Calculated properties

Formula & Symmetry & Case & Method & E_vac − EF [eV] \\
\hline
Pd13Sn2(100) surface & P-1 & 9.0 Å film & HSE06 & 4.80 \\